Simulation summary

Task: estimate the HSE06 result for SnThF6 (P2_1).
Answer: calculated least direct gap 5.90 eV

Q: What does HSE06 give for ScK3Br6 (R-3)?
A: The calculated least direct gap is 4.83 eV.

Task: estimate the HSE06 result for Al2Rb2Si3O10 (Fdd2).
Answer: calculated least direct gap 6.52 eV

Task: estimate the HSE06 result for CdYNaF6 (Imm2).
Answer: calculated least direct gap 7.09 eV

Task: estimate the HSE06 result for Ti2Al3LiO9 (P3).
Answer: calculated least direct gap 5.09 eV

Task: estimate the r²SCAN+U result for BaFe4O7 (P312).
Answer: calculated least direct gap 2.35 eV

Q: What does HSE06 give for beryllium telluride (BeTe) (F-43m)?
A: The calculated least direct gap is 4.48 eV.
When BeTe (F-43m) is measured, the smallest direct gap is 4.1 eV (298 K).

Q: What does r²SCAN give for BaSrO2 (P4mm)?
A: The calculated least direct gap is 2.59 eV.